Simulation summary

| Compound | System | Functional | Remark | Result |
|---|---|---|---|---|
| bare α-Al2O3(0001) slab | ordered monolayer of the phosphonic acid C10H6F17O3P (R-PO(OH)2 → RPO3H* + H*, R = 1H,1H,2H,2H-perfluorodecyl, H* on a surface anion), 2.04 molecules per nm², 2 per cell | BEEF-vdW on rev-vdW-DF2 geometries | not checked against measurements; protons moved, so the layer isn't quite the equation's product; includes a rearrangement of the surface | energy change per molecule on reaction of the gas with the uncoated surface (negative if energy is released) -4.66 eV |
| the gas-phase dissociative ionization e⁻ + GaMe3(NCMe) → GaMe3 + MeCN⁺ + 2 e⁻ | NCMe: acetonitrile | B2GP-PLYP-D3(BJ)//ωB97X-D3(BJ) | not checked against measurements | thermochemical threshold at 0 K 12.54 eV |
| amorphous In-Ga-Zn-O (In:Ga:Zn = 4:2:3) | O atom (bonded to 1 Ga and 2 Zn; 3.97 Å from the defect) at an O vacancy holding two H (charge +2; as one H on metal and a hydroxyl; the missing O was bonded to 3 In and 1 Zn; nearest metals In at 2.0 Å, Zn at 2.1 Å, In at 2.3 Å, In at 2.7 Å and Ga at 3.1 Å) | LAK on r²SCAN geometries | such values missed their lab check; a learned potential made the glass | nuclear quadrupole coupling constant C_Q of ¹⁷O 5.57 MHz |
| gaseous CoF2 | 10 Pa in 100 Pa of N2 | unimolecular rate theory on PBE0-D3(BJ) | the same calculation in ωB97M-V missed its lab check on main-group rates | log k upper limit (base 10, k in s⁻¹) for total one-step unimolecular decomposition at 100 °C -60.9; log k upper limit (base 10, k in s⁻¹) for total one-step unimolecular decomposition at 200 °C -45.7; log k upper limit (base 10, k in s⁻¹) for total one-step unimolecular decomposition at 300 °C -35.9; log k upper limit (base 10, k in s⁻¹) for total one-step unimolecular decomposition at 400 °C -29.0 |